Simulation summary

We ran ωB97M-V//ωB97X-D3(BJ) on gaseous CHCl=CHCl (name: (Z)-1,2-dichloroethylene) (remark: the ion is twisted about the double bond) and found that its change in cation energy upon geometry optimization from the neutral structure is -0.27 eV.
We ran ωB97M-V//ωB97X-D3(BJ) on gaseous GeF3 (name: trifluorogermyl radical) and found that its change in cation energy upon geometry optimization from the neutral structure is -1.40 eV and its anion relaxation energy (E_relaxed − E_neutral geometry) is -0.79 eV.
We ran ωB97M-V//ωB97X-D3(BJ) on gaseous Ge(CH2Ph)Cl3 (name: (benzyl)trichlorogermane) and found that its change in cation energy upon geometry optimization from the neutral structure is -0.26 eV.
When gaseous Ni(N2) (name: (dinitrogen)nickel) is calculated with ωB97M-V//ωB97X-D3(BJ), the change in cation energy upon geometry optimization from the neutral structure is -0.27 eV and the energy of the optimised anion (weakly bound fragments) relative to the anion at the neutral geometry is -0.41 eV.
We ran ωB97M-V//ωB97X-D3(BJ) on gaseous SeF6 (name: selenium hexafluoride) and found that its cation relaxation energy, E(relaxed) − E(at neutral geometry), for a cation in loosely bound fragments is -1.25 eV and its anion relaxation energy (E_relaxed − E_neutral geometry) is -1.59 eV.
When gaseous Nb(O)Me2 (name: dimethyloxoniobium) is calculated with ωB97M-V//ωB97X-D3(BJ), the change in cation energy upon geometry optimization from the neutral structure is -0.26 eV.
When gaseous Ge(NH2)3 (name: triamidogermanium) is calculated with ωB97M-V//ωB97X-D3(BJ), the change in cation energy upon geometry optimization from the neutral structure is -1.31 eV and the anion relaxation energy (E_relaxed − E_neutral geometry) is -0.69 eV.
We ran ωB97M-V//ωB97X-D3(BJ) on gaseous Cu(O2CH)2 (name: bis(formato)copper) (remark: spin-contaminated) and found that its change in cation energy upon geometry optimization from the neutral structure is -0.53 eV.
We ran ωB97M-V//ωB97X-D3(BJ) on gaseous MoHF (name: fluorohydridomolybdenum) and found that its change in cation energy upon geometry optimization from the neutral structure is -0.11 eV and its anion relaxation energy (E_relaxed − E_neutral geometry) is -0.50 eV.
When gaseous CrO2Br (name: bromodioxochromium) is calculated with ωB97M-V//ωB97X-D3(BJ) (remark: a ground state's spin is unsure; spin-contaminated), the change in cation energy upon geometry optimization from the neutral structure is -0.38 eV.
We ran ωB97M-V//ωB97X-D3(BJ) on gaseous Ti(OMe) (name: methoxotitanium) (remark: a ground state's spin is unsure) and found that its change in cation energy upon geometry optimization from the neutral structure is -0.17 eV and its anion relaxation energy (E_relaxed − E_neutral geometry) is -0.06 eV.
We ran ωB97M-V//ωB97X-D3(BJ) on gaseous SnF4(thf) (name: tetrafluoro(tetrahydrofuran)tin) and found that its cation relaxation energy, E(relaxed) − E(at neutral geometry), for a cation in loosely bound fragments is -1.31 eV and its energy of the optimised anion (weakly bound fragments) relative to the anion at the neutral geometry is -1.47 eV.
When gaseous Ge(SiH3)2 (name: bis(silyl)germanium) is calculated with ωB97M-V//ωB97X-D3(BJ), the change in cation energy upon geometry optimization from the neutral structure is -0.79 eV and the anion relaxation energy (E_relaxed − E_neutral geometry) is -0.21 eV.
When gaseous NiF(dmap) (name: (1-dimethylamino-2-propoxo)fluoronickel) is calculated with ωB97M-V//ωB97X-D3(BJ) (remark: spin-contaminated), the change in cation energy upon geometry optimization from the neutral structure is -0.58 eV.
When gaseous MnF (name: manganese monofluoride) is calculated with ωB97M-V//ωB97X-D3(BJ), the change in cation energy upon geometry optimization from the neutral structure is -0.12 eV and the anion relaxation energy (E_relaxed − E_neutral geometry) is -0.03 eV.
When gaseous In(acac) (name: (acetylacetonato)indium) is calculated with ωB97M-V//ωB97X-D3(BJ), the change in cation energy upon geometry optimization from the neutral structure is -0.59 eV.
When gaseous C2H (name: ethynyl radical) is calculated with ωB97M-V//ωB97X-D3(BJ), the change in cation energy upon geometry optimization from the neutral structure is -0.11 eV and the anion relaxation energy (E_relaxed − E_neutral geometry) is -0.06 eV.
We ran ωB97M-V//ωB97X-D3(BJ) on gaseous BiF5 (name: bismuth pentafluoride) and found that its change in cation energy upon geometry optimization from the neutral structure is -1.46 eV and its anion relaxation energy (E_relaxed − E_neutral geometry) is -0.85 eV.
When gaseous ZnCl(NSi2H6) (name: chloro(disilylamido)zinc) is calculated with ωB97M-V//ωB97X-D3(BJ), the change in cation energy upon geometry optimization from the neutral structure is -0.48 eV.
We ran ωB97M-V//ωB97X-D3(BJ) on gaseous HfF4(AsH3) (name: (arsine)tetrafluorohafnium) and found that its cation relaxation energy, E(relaxed) − E(at neutral geometry), for a cation in loosely bound fragments is -1.82 eV.
We ran ωB97M-V//ωB97X-D3(BJ) on gaseous Te(vinyl)Cl (name: chloro(vinyl)tellurium) and found that its change in cation energy upon geometry optimization from the neutral structure is -0.05 eV and its anion relaxation energy (E_relaxed − E_neutral geometry) is -1.07 eV.
We ran ωB97M-V//ωB97X-D3(BJ) on gaseous Ir(acac)(C4H6) (name: (acetylacetonato)(butadiene)iridium) and found that its change in cation energy upon geometry optimization from the neutral structure is -0.19 eV.
We ran ωB97M-V//ωB97X-D3(BJ) on gaseous IrMeF (name: fluoro(methyl)iridium) (remark: a ground state's spin is unsure) and found that its ΔE_relax (cation, neutral geometry → rearranged cation geometry) is -0.67 eV and its anion energy change on relaxation from the neutral geometry (with rearrangement) is -0.54 eV.
We ran ωB97M-V//ωB97X-D3(BJ) on gaseous InHBr (name: bromohydridoindium) and found that its change in cation energy upon geometry optimization from the neutral structure is -1.08 eV and its anion relaxation energy (E_relaxed − E_neutral geometry) is -0.49 eV.
When gaseous SnH2(thf) (name: dihydrido(tetrahydrofuran)tin) is calculated with ωB97M-V//ωB97X-D3(BJ), the cation relaxation energy, E(relaxed) − E(at neutral geometry), for a cation in loosely bound fragments is -1.00 eV.
We ran ωB97M-V//ωB97X-D3(BJ) on gaseous Nb(NtBu)Br (name: bromo(tert-butylimido)niobium) and found that its change in cation energy upon geometry optimization from the neutral structure is -0.18 eV and its anion relaxation energy (E_relaxed − E_neutral geometry) is -0.35 eV.
When gaseous dmamp (name: 1-dimethylamino-2-methyl-2-propoxyl radical) is calculated with ωB97M-V//ωB97X-D3(BJ), the ΔE_relax (cation, neutral geometry → rearranged cation geometry) is -3.35 eV and the anion relaxation energy (E_relaxed − E_neutral geometry) is -0.35 eV.
When gaseous B(OMe)2 (name: dimethoxoboron) is calculated with ωB97M-V//ωB97X-D3(BJ), the change in cation energy upon geometry optimization from the neutral structure is -1.89 eV and the anion relaxation energy (E_relaxed − E_neutral geometry) is -0.28 eV.
We ran ωB97M-V//ωB97X-D3(BJ) on gaseous AlMe2(acac) (name: (acetylacetonato)dimethylaluminium) and found that its change in cation energy upon geometry optimization from the neutral structure is -0.60 eV and its anion relaxation energy (E_relaxed − E_neutral geometry) is -0.30 eV.
We ran ωB97M-V//ωB97X-D3(BJ) on gaseous Ti(O)H (name: hydridooxotitanium) and found that its change in cation energy upon geometry optimization from the neutral structure is -0.51 eV and its anion relaxation energy (E_relaxed − E_neutral geometry) is -0.06 eV.
When gaseous SF3Cl (name: chlorotrifluorosulfur) is calculated with ωB97M-V//ωB97X-D3(BJ), the cation relaxation energy, E(relaxed) − E(at neutral geometry), for a cation in loosely bound fragments is -1.73 eV and the anion relaxation energy (E_relaxed − E_neutral geometry) is -1.74 eV.
We ran ωB97M-V//ωB97X-D3(BJ) on gaseous CuHF (name: fluorohydridocopper) and found that its ΔE_relax (cation, neutral geometry → rearranged cation geometry) is -5.13 eV and its anion relaxation energy (E_relaxed − E_neutral geometry) is -0.03 eV.